Simulation summary

## SrAg2SnS3Se in P2
DFT-PBEsol results
energy relative to the P1 order: 0.230 meV/atom

## Cd2SnGeP3As in Cm
OFR2 results
remark: doubtful: it includes the strain energy of another functional's geometry
energy relative to the P1 order: 39.67 meV/atom

## Zn2In2GaGe in P-1, #2, P-1 order with 67% unlike pairs
hybrid DFT (HSE06) results
remark: doubtful: it includes the strain energy of another functional's geometry
energy relative to the P1 order: 6.182 meV/atom

## Y2CBrCl in Cm, #8, Cm order
vdW-DF2 results
remark: doubtful: it includes the strain energy of another functional's geometry
energy relative to the P1 order: -0.054 meV/atom

## Au2N4TeSe in P-1, #2, P-1 order with 67% unlike pairs
DFT (LDA) results
remark: doubtful: it includes the strain energy of another functional's geometry
energy relative to the P1 order: -2.359 meV/atom

## Ba2SiGeTe6 in P-1, #2, P-1 order with 0% unlike pairs
DFT (r2SCAN) results
energy relative to the P1 order: -0.666 meV/atom